Computed values

With rev-vdW-DF2, we obtain for dissociation of adsorbed SiH₂Cl₂ into SiH₂Cl* and Cl* on Si-terminated TaSi₂(101̄2) bearing 7.9 CH₃O per nm² (in-plane cell area 1.53 nm²) (remark: this method missed its lab check on clean surfaces' barriers; the surface itself rearranges; the layer rearranges into a lower form than its reference; an adsorbed state may be short-lived; it may split as it lands; the layer has a lower arrangement that the search missed; the saddle has no imaginary mode on a rigid slab; counts from the reactant's rearranged layer; the top may be too high, as its layer is in a higher form than the reactant's; the search may have missed a lower arrangement of the layer; may include a further rebuilding of the surface; a lower path, on which other bonds change too, may exist; the barrier may be too low, as DFT didn't follow the whole path) an activation energy from the adsorbed reactant of 0.96 eV.

Calculations on the etch step SF4(g) → F (on 2 Zn) + SF3 (on 1 O) (SF4 breaking its S-F bond) on bare wurtzite ZnO(10-10) (1.34 nm² cell) with RPBE//r²SCAN+rVV10 (remark: not checked against measurements; a barrierless path may exist; the path starts from an adduct; the saddle covers only a later part of the step) yield a forward barrier from the adsorbed state of 0.05 eV and a TS energy relative to isolated reactants of -0.43 eV.